Calculated properties

Al1 Ir1 in #221, iodine trapped by the aluminum vacancy by RPBE on rescaled r²SCAN geometries (remark: not checked against measurements; the real crystal is probably full of vacancies, unlike this ideal one; the small cell strains the interstitial, raising its energy) => base-10 logarithm of the number of vacancies per host atom needed to bind half of the iodine atoms at 100 °C -87.9, base-10 logarithm of the number of vacancies per host atom needed to bind half of the iodine atoms at 400 °C -48.6, base-10 logarithm of the number of vacancies per host atom needed to bind half of the iodine atoms at 800 °C -30.4
PtAl2 in Fm-3m, I trapped at a vacancy of Al by PBEsol on rescaled r²SCAN geometries (remark: not checked against measurements; the lowest interstitial has a host atom off its site, which may take a high barrier to reach; in the undisturbed crystal it would dissolve less, bind to vacancies much more strongly and perhaps move faster) => base-10 logarithm of the number of vacancies per host atom needed to bind half of the iodine atoms at 100 °C -22.1, base-10 logarithm of the number of vacancies per host atom needed to bind half of the iodine atoms at 400 °C -12.0, base-10 logarithm of the number of vacancies per host atom needed to bind half of the iodine atoms at 800 °C -7.3
Ni1 Si1 in #62, iodine trapped by the nickel vacancy by r2SCAN (remark: not checked against measurements; the lowest interstitial has a host atom off its site, which may take a high barrier to reach; the small cell strains the interstitial, raising its energy) => base-10 logarithm of the number of vacancies per host atom needed to bind half of the iodine atoms at 100 °C -30.2, base-10 logarithm of the number of vacancies per host atom needed to bind half of the iodine atoms at 400 °C -16.8, base-10 logarithm of the number of vacancies per host atom needed to bind half of the iodine atoms at 800 °C -10.6
Ir1 Si1 in #62, iodine trapped by the iridium vacancy by RPBE on rescaled r²SCAN geometries (remark: not checked against measurements; the lowest interstitial has a host atom off its site, which may take a high barrier to reach; the small cell strains the interstitial, raising its energy) => base-10 logarithm of the number of vacancies per host atom needed to bind half of the iodine atoms at 100 °C -29.1, base-10 logarithm of the number of vacancies per host atom needed to bind half of the iodine atoms at 400 °C -16.1, base-10 logarithm of the number of vacancies per host atom needed to bind half of the iodine atoms at 800 °C -10.0
Al1 N2 Ti1 in #141, iodine trapped by the aluminum vacancy by RPBE on rescaled r²SCAN geometries (remark: not checked against measurements; the small cell strains the interstitial, raising its energy; the lone vacancy reconstructs, with one Ti atom moved from its own site to a site of Al) => base-10 logarithm of the number of vacancies per host atom needed to bind half of the iodine atoms at 100 °C -49.7, base-10 logarithm of the number of vacancies per host atom needed to bind half of the iodine atoms at 400 °C -27.5, base-10 logarithm of the number of vacancies per host atom needed to bind half of the iodine atoms at 800 °C -17.2